DFT results

Crystal & Symmetry & Case & Functional & Remark & Result \\
\hline
trigonal MoNb₂Zr₃N₆ & P3m1, no. 156 & - & HSE06 & - & density of states within about 0.4 eV of the Fermi level 0.313 states/eV per atom \\
rhombohedral Ni₃Fe₅ & R3m, no. 160 & - & PBEsol & doubtful & density of states within about 0.4 eV of the Fermi level 1.333 states/eV per atom; spin polarisation near the Fermi level -12.25 %; largest spin moment on one atom 2.381 μB \\
tetragonal Pt₂CoW & I4/mmm, no. 139 & - & PBEsol & - & density of states within about 0.4 eV of the Fermi level 1.044 states/eV per atom; spin polarisation near the Fermi level -28.61 %; largest spin moment on one atom 0.627 μB \\
Hf2Zr2S5Te3 & P1 & neutral Te-on-S antisite (site 4 of 5), 24-atom cell & rVV10 & doubtful: it relaxed to a cell whose proportions differ from the given one's by over 8% & density of states within about 0.4 eV of the Fermi level 0.218 states/eV per atom \\
tetragonal Sn₃AlCu₄La₂ & P4̄m2, no. 115 & - & HSE06 & - & density of states within about 0.4 eV of the Fermi level 0.321 states/eV per atom \\
hexagonal Ti₂Hf₃Ge₃ & P6₃/mcm, no. 193 & silicon dopant on a germanium site, sublattice concentration 1/12 & HSE06 & - & density of states within about 0.4 eV of the Fermi level 0.378 states/eV per atom \\
tetragonal SnZn₃Sr₂Ge₄ & P4̄m2, no. 115 & neutral zinc-on-germanium antisite (site 1 of 3), periodic cell with 30 atoms & LDA & - & density of states within about 0.4 eV of the Fermi level 0.303 states/eV per atom \\
BaMg2Si2 & I4/mmm & - & OFR2 & - & density of states within about 0.4 eV of the Fermi level 0.279 states/eV per atom \\